Computed values

Task: estimate the DD-r²SCAN result for an Y atom occupying a Ca lattice site adjacent to a F monovacancy in CaF₂ (Fm3̄m) (lowest formation energy configuration for each q) (remark: not checked against measurements).
Answer: transition level above valence band (+1/0) 10.16 eV, pressure coefficient of the transition level's height above the valence band (+1/0) 15 meV/GPa and pressure coefficient of the transition level's depth below the conduction band (+1/0) 55 meV/GPa

Task: estimate the ωB97X-D3(BJ) result for the reactant complex of the gas-phase reaction MoO2(acac)2 + C6H5OH → MoO(OC6H5)(acac)2(OH) (singlet; second reactant: a molecular model of a phenolic hydroxyl; surface modeled: an oxidised carbon mask, or a resist; acac: acetylacetonate).
Answer: H-O distance (bond that the reaction breaks) 0.98 Å, H-O Mayer bond order (bond that the reaction breaks) 0.93, Mo-O distance (bond that the reaction forms) 3.81 Å, Mo-O Mayer bond order (bond that the reaction forms) 0.00, H-O distance (bond that the reaction forms) 1.91 Å and H-O Mayer bond order (bond that the reaction forms) 0.05

Q: What does r2SCAN give for C on O's site next to Mo on In's site in bixbyite In2O3 (Ia-3) (charge +1, on the In site with 6 O at 2.13 to 2.23 Å)?
A: The Bader charge of O (one atom 3.3 Å from the defect's centre) is -1.29 e, the Bader charge of O (one atom 3.5 Å from the defect's centre) is -1.27 e, the Bader charge of O (mean over 2 atoms 3.6 Å from the defect's centre) is -1.28 e, the Bader charge of O (mean over 2 atoms 3.7 Å from the defect's centre) is -1.28 e, the Bader charge of In (one atom 3.7 Å from the defect's centre) is 1.93 e and the Bader charge of O (one atom 3.8 Å from the defect's centre) is -1.28 e.

Q: What does RPBE//rev-vdW-DF2 give for CH₂CH* → CH₂* + CH* on Ir(100)?
A: The activation barrier from the adsorbed reactant is 0.80 eV.

Q: What does LAK on r²SCAN geometries give for a Ga atom (neighbours O at 1.84, 1.86, 1.86 and 1.86 Å; nearest metal Ga at 2.75 Å; 4.21 Å from the defect) at an O vacancy with one H 2.3 Å away (charge 0; as H on metal; the missing O was bonded to 3 Ga; the metals nearest to the vacant site are Ga at 1.6 Å, Ga at 1.7 Å, Ga at 1.9 Å, Zn at 3.2 Å and Ga at 3.3 Å) in amorphous Ga-Zn oxide (Ga:Zn = 5:1) (remark: not checked against measurements; a learned potential made the glass; the isotropic part lacks core polarization; this form is never the stable one in HSE06)?
A: The isotropic ⁶⁹Ga hyperfine coupling is 63.4 MHz, the principal ⁶⁹Ga hyperfine value (smallest in size) is 61.1 MHz, the principal ⁶⁹Ga hyperfine value (middle in size) is 61.2 MHz and the principal ⁶⁹Ga hyperfine value (largest in size) is 67.7 MHz.

Q: What does r²SCAN+rVV10 give for antipolar Pbca-ZrO₂ with 6.25% of the host cations replaced by aluminum and 6.25% by vanadium (σ = 0, single SQS configuration, Zr₂₈Al₂V₂O₆₄)?
A: The effective coordination number of O is 3.3 and the mean bond length of O is 2.104 Å.

Task: estimate the r²SCAN+rVV10 result for a shorted capacitor of polar (Pca21) HfO2 (111) between V(111) electrodes (6 cation planes thick, bcc V strained to fit the film, abrupt single-domain model, polarization counted from cubic fluorite) (remark: not checked against measurements; an electrode reconstructed).
Answer: out-of-plane zero-field polarization of the structure in the film's middle (counted from cubic fluorite) 33.3 μC/cm², electric displacement field in the film's middle 33.9 μC/cm² and out-of-plane strain in the film's middle (relative to the bulk at the same in-plane lattice) 0.2 %

Q: What does rev-vdW-DF2 give for Ru(acac)2(CO)2 adsorbed on Ru(10-11) (acac: acetylacetonate)?
A: The longest Ru-O bond length within the adsorbate is 2.15 Å, the longest C-O bond length within the adsorbate is 1.40 Å and the longest Ru-C bond length within the adsorbate is 2.22 Å.